## CdSe2O5 (No. 15)
PBEsol+D3 results
computed min. direct gap: 3.141 eV

## GaInS2 (No. 186), 2D sheet, number of layers: 2
rVV10 results
computed min. direct gap: 1.183 eV

## zircon-type yttrium arsenate(110) surface, film 7.5 angstroms in thickness
GGA-PBEsol results
computed min. direct gap: 3.466 eV

## AlGaPSb(11-20) surface (No. 156), film 6.1 angstroms in thickness
GGA-PBE results
computed min. direct gap: 0.793 eV